Calculated properties

| compound | case | functional | remark | log10(k∞/cm³ molecule⁻¹ s⁻¹) at 100 °C | log10(k∞/cm³ molecule⁻¹ s⁻¹) at 200 °C | log10(k∞/cm³ molecule⁻¹ s⁻¹) at 300 °C | log10(k∞/cm³ molecule⁻¹ s⁻¹) at 400 °C |
|---|---|---|---|---|---|---|---|
| Rh(acac)(COD) + SiH2I2 → Rh(COD)I + SiH2IOC(CH3)(CHC(CH3)(O)) (gas phase) | acac: acetylacetonate, cod: 1,5-cyclooctadiene | transition-state theory with Eckart tunneling on PW6B95-D3(BJ)//ωB97X-D3(BJ) | not checked against measurements | -22.1 | -21.0 | -20.3 | -19.8 |
| gas-phase abstraction pathway from Hf(CH3O)4 + O to Hf(CH3O)3(HCHO) + OH | - | transition-state theory with Eckart tunneling on r²SCAN-D4//ωB97X-D3(BJ) | not checked against measurements; overstated, as the saddle lies below the reactants | -9.2 | -9.2 | -9.2 | -9.1 |
| the gas-phase abstraction Al(CH3CH(CH3)O)(CH3)2 + CF3 → Al(CH3C(CH3)O)(CH3)2 + CHF3 | - | transition-state theory with Eckart tunneling on PBE0-D3(BJ)//ωB97X-D3(BJ) | - | -15.4 | -15.4 | -15.3 | -15.2 |
| protonolysis reaction Hf(OH)I3(g) + H2O(g) → Hf(OH)2I2(g) + HI(g) | - | transition-state theory with Eckart tunneling on CCSD(T)//ωB97X-D3(BJ) | the same calculation in ωB97M-V missed its lab check on rates; its basis overbinds saddles with such heavy atoms, so the barrier is probably too low | -16.5 | -15.7 | -15.1 | -14.7 |
| gas-phase oxidative addition of CH4 to Co(CO)3 to form CoH(CH3)(CO)3 | - | transition-state theory with Eckart tunneling on CCSD(T)//ωB97X-D3(BJ) | the same calculation in ωB97M-V missed its lab check on rates; a large T1 diagnostic; may be far slower at low pressure; its basis overbinds saddles with such heavy atoms, so the barrier is probably too low | -20.4 | -18.6 | -17.4 | -16.6 |